Calculated properties

## monoclinic HfO2 (P21/c), interstitial H next to interstitial N, net spin 0 μB at charge +2 and 1 μB at charge +1, in a metastable form at charge +2
HISS results
remark: one charge is never the lowest (negative U); such values missed their lab check
relaxation energy in charge state +2, from the equilibrium geometry of charge state +1: 2.89 eV